Computed values

When CdSnO3 (perovskite structure, Pnma) is measured, the longitudinal speed of sound is 6.33 km/s (polycrystal) and the transverse speed of sound is 3.38 km/s (polycrystal). Within MACE-MPA-0 (machine-learned potential), CdSnO$_{3}$ (Cm) is found to have a G$_{VRH}$ of 29.64 GPa, a Young's modulus (Voigt–Reuss–Hill average) of 82.15 GPa, a ν (Hill average) of 0.386, a polycrystalline longitudinal sound velocity of 4.726 km s⁻¹, a transverse elastic wave velocity in the polycrystal of 2.039 km s⁻¹ and a θ$_{D}$ from elastic constants of 291.6 K.